We ran GW (G0W0 from PBE) on CsGeI$_3$ (R3m) ((11$\bar{2}$0)-plane biaxial strain: +1%) and found that its theoretical bandgap energy is 1.20 eV. Experiment gives unstrained CsGeI3 (R3m) a band gap of 1.6 eV.
When HfSn$_3$S$_2$Se$_6$ (P3m1) is calculated with HSE06@PBE, the theoretical bandgap energy is 1.20 eV.